Simulation summary

According to r2SCAN, Cd at the Zn position (site 1 of 3) in Zn2HgO3 in Fdd2, #43 (1/8 substitution) has a substitution energy of 0.78 eV.
At the r2SCAN level, a (100) film of GaPd2Sr2 (thickness: approx. 10 Å, indexing: ordered cell, substitution: Ca for outermost Sr) shows a density of states within about 0.2 eV of the Fermi level of 0.498 states/eV per atom.
According to BLYP, an Au4Lu(110) slab in I4/m, #87 (d_slab = 14.1 Å) has a density of states within about 0.2 eV of the Fermi level of 0.353 states/eV per atom.
At the PBEsol level, a neutral Al-on-Sr antisite defect in AlAuCaSr in Amm2, #38 (24 atoms per supercell) shows a density of states within about 0.4 eV of the Fermi level of 0.658 states/eV per atom.
At the PBEsol level, Au6MgBa2Si in R-3m, #166 shows a formation energy of -0.52 eV/atom.
According to MACE-MPA-0 (machine-learned potential), an AlInCu2S2Se2(100) slab in C2, #5 (d_slab = 11.0 Å) has a surface energy of 0.76 J/m2.
According to r²SCAN+rVV10, a Sn3AuSb(001) slab in P21/c, #14 (d_slab = 11.9 Å) has a work function of 4.29 eV.
According to LDA, a neutral Ti interstitial in Ti2C in P-3m1 (27-atom cell, Ti-rich) (remark: doubtful: it includes the strain energy of another functional's geometry) has a formation energy of 2.65 eV.
According to HSE06, the (010) surface of Sc2AlNbO7 in Cm (4.4 Å film) has an electron affinity of 1.55 eV.
According to r2SCAN, Ti at the Te position in tellurium trioxide in R-3c, #167 (1/8 substitution) has a substitution energy of -2.88 eV.
According to LDA, a GaAuSe2(010) slab in Pna21, #33 (d_slab = 8.5 Å) has an electron affinity of 3.98 eV.
According to HSE06, Pt2SrGe in P63/mmc, #194 (remark: doubtful: it includes the strain energy of another functional's geometry) has a formation energy of -0.82 eV/atom.
At the HSE06 level, ordered InP0.625As0.375 in P3m1, #156 shows a theoretical widest gap near the Fermi level of 0.942 eV and a theoretical gap between filled and empty levels of 0.942 eV.
According to r²SCAN+SOC, a Pt2TiScCa(100) slab in I-4m2, #119 (d_slab = 6.6 Å) has a surface energy of 1.43 J/m2.
According to LDA, Ru2MnNb in C2/m, #12 has a magnetic moment of 0.92 μB/atom.
According to HSE06, a (10-10) film of Sr2Ag6Sn (about 10 Å thick (on the ordered crystal's own axes), with Au for the outermost Ag) has a work function of 2.94 eV.
According to PET-MAD-S 1.6 (machine-learned potential), In at the Mg position (next to 2 Au, 8 Mg and 2 Pd) in Au2PdMg8 in Immm, #71 (1/32 substitution) has a substitution energy of 0.01 eV.
According to PBEsol, F at the O position (next to 2 Cr and 1 Ta) in Cr2TaZrO8 in Cmmm, #65 (1/16 substitution) has a density of states within about 0.4 eV of the Fermi level of 0.206 states/eV per atom, a spin polarisation near the Fermi level of 100 %, a net spin moment of the cell of 11 μB and a largest spin moment on one atom of 2.312 μB.
At the PBEsol level, a (0001) film of Bi2Ti6N (thickness: approx. 14 Å, indexing: ordered cell, substitution: As for outermost Bi) shows a theoretical band gap of 0.00 eV.
According to PBEsol, an AlRh4(110) slab in I4/m, #87 (d_slab = 8.4 Å) has a surface energy of 2.87 J/m2.
At the PBEsol level, a Sn3Ru2Ti3(10-10) slab in P-62m, #189 (d_slab = 18.8 Å) shows a density of states within about 0.2 eV of the Fermi level of 0.618 states/eV per atom.
According to PBEsol, a neutral Cu vacancy in CuRb2F5 in P4/mmm, #123 (32 atoms per supercell) (remark: doubtful: the moment doesn't fit the electron count, so bands are partly filled on this k-mesh) has a net spin moment of the cell of 1.514 μB and a largest spin moment on one atom of 0.934 μB.
At the PBEsol level, LuYO3 in R3c, #161 shows a shear modulus (Hill average) of 68.79 GPa, a Young's modulus (Hill average) of 179.5 GPa, an elastic constant C11 of 280.1 GPa, an elastic constant C12 of 139.8 GPa and an elastic constant C13 of 98.86 GPa.
At the r2SCAN level, a strontium metavanadate(010) slab in C2/m, #12 (d_slab = 7.3 Å) shows a surface energy of 0.59 J/m2.
At the OFR2 level, Zn2In3MnS8 in R-3m shows a magnetic moment of 0.29 μB/atom.
According to r²SCAN+rVV10, In at the Pt position in PtBa4O6 in R-3c, #167 (1/4 substitution) (remark: doubtful) has a net spin moment of the cell of 0.926 μB.
According to LDA, a (010) film of CuP4 (approx. thickness 7 Å, As instead of the outermost P) has a density of states within about 0.2 eV of the Fermi level of 0.377 states/eV per atom.
According to PBEsol, a PtSeTe(010) slab in P21/m, #11 (d_slab = 3.9 Å) has a mean distance to the nearest neighbour of 2.467 Å, a distance between the film's outermost nuclei of 1.792 Å and a shortest distance between two atoms of 2.411 Å.
According to r²SCAN+D3(BJ)-ATM, Bi at the Se position in Zn3Se2Te in I-4m2, #119 (1/10 substitution) has a net spin moment of the cell of 0.928 μB and a largest spin moment on one atom of 0.207 μB.
According to PET-MAD-S 1.6 (machine-learned potential), In8PdCa2 in P4/mmm, #123 has a shear modulus (Hill average) of 24.79 GPa, a Young's modulus (Hill average) of 63.23 GPa, an elastic constant C11 of 82.26 GPa, an elastic constant C12 of 23.79 GPa, an elastic constant C13 of 33.66 GPa and an elastic constant C33 of 75.81 GPa.
At the HSE06 level, In2Al6As6BiSb in Cm, #8 shows a mean distance from Sb to its 4 nearest neighbours of 2.622 Å and a mean distance from Bi to its 4 nearest neighbours of 2.666 Å.
At the optPBE-vdW level, a neutral O vacancy (site 1 of 2) in Cr2CaSrO8 in I-4m2, #119 (36 atoms per supercell) (remark: doubtful) shows a theoretical widest gap near the Fermi level of 2.340 eV.